CuAu4Si (No. 2); r2SCAN meta-GGA; formation energy: 0.00 eV per atom